First-principles data

| compound | symmetry | method | result |
|---|---|---|---|
| KIO<sub>3</sub> (potassium iodate) | #161 | r2SCAN meta-GGA | d<sub>NN</sub>(I–O) 1.82 Å; d<sub>NN</sub>(K–O) 2.82 Å |
| Cs<sub>4</sub>MnGe<sub>3</sub>Br<sub>12</sub> | #229 | r²SCAN+U+rVV10 | d<sub>NN</sub>(Mn–Br) 2.68 Å; d<sub>NN</sub>(Ge–Br) 2.73 Å; d<sub>NN</sub>(Cs–Br) 3.87 Å |
| La5YSe6 | C2/m | r²SCAN+rVV10 | d<sub>NN</sub>(Y–Se) 2.91 Å; d<sub>NN</sub>(La–Se) 3.02 Å |
| Rb<sub>2</sub>Pd<sub>3</sub>PtO<sub>6</sub> | #166 | r2SCAN meta-GGA | d<sub>NN</sub>(Pd–O) 2.04 Å; d<sub>NN</sub>(Pt–O) 2.05 Å; d<sub>NN</sub>(Rb–O) 2.79 Å |
| Cs<sub>3</sub>Pb<sub>4</sub>Cl<sub>12</sub> | #204 | r²SCAN+rVV10 | d<sub>NN</sub>(Pb–Cl) 2.79 Å; d<sub>NN</sub>(Cs–Cl) 3.64 Å |
| Na<sub>2</sub>ScInSe<sub>4</sub> | #10 | r2SCAN meta-GGA | d<sub>NN</sub>(Sc–Se) 2.73 Å; d<sub>NN</sub>(In–Se) 2.75 Å; d<sub>NN</sub>(Na–Se) 2.97 Å |
| BaW<sub>2</sub>O<sub>4</sub>(PO<sub>4</sub>)<sub>2</sub> | #14 | r2SCAN meta-GGA | d<sub>NN</sub>(P–O) 1.53 Å; d<sub>NN</sub>(W–O) 1.72 Å; d<sub>NN</sub>(Ba–O) 2.65 Å |
| RbSrCuF<sub>6</sub> | #74 | r2SCAN meta-GGA | d<sub>NN</sub>(Cu–F) 1.87 Å; d<sub>NN</sub>(Sr–F) 2.35 Å; d<sub>NN</sub>(Rb–F) 2.79 Å |
| Cu<sub>4</sub>GaTe<sub>5</sub> | #160 | r²SCAN+rVV10 | d<sub>NN</sub>(Cu–Te) 2.50 Å; d<sub>NN</sub>(Ga–Te) 2.56 Å |
| Ba<sub>8</sub>PdGa<sub>2</sub> | #12 | r2SCAN meta-GGA | d<sub>NN</sub>(Ba–Ga) 3.40 Å; d<sub>NN</sub>(Ba–Pd) 3.41 Å |
| SrCu<sub>2</sub>Al<sub>3</sub> | #191 | r2SCAN meta-GGA | d<sub>NN</sub>(Cu–Al) 2.59 Å; d<sub>NN</sub>(Sr–Cu) 3.18 Å |
| Ag2AuBr6 | P21/c | r²SCAN+rVV10 | d<sub>NN</sub>(Au–Br) 2.46 Å; d<sub>NN</sub>(Ag–Br) 2.56 Å |
| C<sub>9</sub>H<sub>16</sub>B<sub>9</sub>CoP<sub>2</sub> | #2 | r²SCAN+rVV10 | d<sub>NN</sub>(C–H) 1.08 Å; d<sub>NN</sub>(B–H) 1.19 Å; C–C nearest-neighbor distance 1.37 Å; d<sub>NN</sub>(B–P) 2.00 Å; d<sub>NN</sub>(Co–C) 2.02 Å |
| Y<sub>2</sub>Mo<sub>2</sub>Si<sub>2</sub>C | #12 | r2SCAN meta-GGA | d<sub>NN</sub>(Mo–C) 2.00 Å; Si–Si nearest-neighbor distance 2.47 Å; d<sub>NN</sub>(Y–C) 2.60 Å |
| Mg2Hg2OF6 | Fd-3m | r2SCAN meta-GGA | d<sub>NN</sub>(Mg–F) 1.96 Å; d<sub>NN</sub>(Hg–O) 2.23 Å |
| ScNi15Ge4 | P4/mmm | r2SCAN meta-GGA | d<sub>NN</sub>(Ni–Ge) 2.47 Å; Ni–Ni nearest-neighbor distance 2.48 Å; d<sub>NN</sub>(Sc–Ni) 2.52 Å |
| Ta<sub>5</sub>MnRu<sub>6</sub> | #71 | r2SCAN meta-GGA | d<sub>NN</sub>(Ta–Ru) 2.68 Å; d<sub>NN</sub>(Mn–Ru) 2.72 Å |
| Y<sub>6</sub>InP<sub>2</sub>S<sub>3</sub> | #12 | r2SCAN meta-GGA | d<sub>NN</sub>(Y–S) 2.75 Å; d<sub>NN</sub>(Y–P) 2.78 Å; d<sub>NN</sub>(Y–In) 2.94 Å |
| Na<sub>3</sub>Cu(CO<sub>3</sub>)(PO<sub>4</sub>) | #11 | r2SCAN meta-GGA | d<sub>NN</sub>(C–O) 1.27 Å; d<sub>NN</sub>(P–O) 1.52 Å; d<sub>NN</sub>(Cu–O) 1.94 Å; d<sub>NN</sub>(Na–O) 2.23 Å |
| Mg<sub>2</sub>Rh<sub>12</sub>B<sub>7</sub> | #174 | r2SCAN meta-GGA | d<sub>NN</sub>(Rh–B) 2.05 Å; d<sub>NN</sub>(Mg–Rh) 2.70 Å |
| Cs3Nb2Cl9 | P63/mmc | r²SCAN+rVV10 | d<sub>NN</sub>(Nb–Cl) 2.44 Å; d<sub>NN</sub>(Cs–Cl) 3.49 Å |
| Ti<sub>3</sub>InAl<sub>2</sub> | #123 | r2SCAN meta-GGA | d<sub>NN</sub>(Ti–Al) 2.80 Å; In–In nearest-neighbor distance 2.88 Å |
| Y6Pd5Au | Immm | r2SCAN meta-GGA | d<sub>NN</sub>(Y–Pd) 3.02 Å; d<sub>NN</sub>(Y–Au) 3.06 Å |
| Y<sub>5</sub>Mg<sub>2</sub>Fe<sub>2</sub> | #64 | r2SCAN meta-GGA | Fe–Fe nearest-neighbor distance 2.18 Å; d<sub>NN</sub>(Y–Fe) 2.96 Å; d<sub>NN</sub>(Y–Mg) 3.30 Å |
| C4H8ClNO2S | P21/c | r²SCAN+rVV10 | d<sub>NN</sub>(H–O) 0.98 Å; d<sub>NN</sub>(C–H) 1.08 Å; d<sub>NN</sub>(C–O) 1.30 Å; d<sub>NN</sub>(C–N) 1.34 Å; d<sub>NN</sub>(C–S) 1.69 Å; d<sub>NN</sub>(H–Cl) 2.09 Å |
| InCr<sub>3</sub>Te<sub>3</sub> | #176 | r2SCAN meta-GGA | d<sub>NN</sub>(Cr–Te) 2.75 Å; d<sub>NN</sub>(In–Te) 3.58 Å |
| RbLaSi(CN<sub>2</sub>)<sub>4</sub> | #82 | r2SCAN meta-GGA | d<sub>NN</sub>(C–N) 1.18 Å; d<sub>NN</sub>(Si–N) 1.71 Å; d<sub>NN</sub>(La–N) 2.54 Å; d<sub>NN</sub>(Rb–N) 3.38 Å |
| BaAl2S4 | P4/nbm | r²SCAN+rVV10 | d<sub>NN</sub>(Al–S) 2.26 Å; d<sub>NN</sub>(Ba–S) 3.27 Å |
| ScZrIrAg | #216 | r2SCAN meta-GGA | d<sub>NN</sub>(Sc–Ag) 2.88 Å; d<sub>NN</sub>(Sc–Ir) 2.88 Å; d<sub>NN</sub>(Zr–Ir) 2.88 Å |
| CaScS2 | R-3m | r2SCAN meta-GGA | d<sub>NN</sub>(Sc–S) 2.64 Å; d<sub>NN</sub>(Ca–S) 2.78 Å |
| La<sub>3</sub>Ir<sub>2</sub>Pt<sub>2</sub>Ge<sub>4</sub> | #71 | r2SCAN meta-GGA | d<sub>NN</sub>(Ir–Ge) 2.47 Å; d<sub>NN</sub>(Pt–Ge) 2.50 Å; d<sub>NN</sub>(La–Ge) 3.23 Å |
| ScCu | #62 | r2SCAN meta-GGA | Cu–Cu nearest-neighbor distance 2.61 Å; d<sub>NN</sub>(Sc–Cu) 2.65 Å |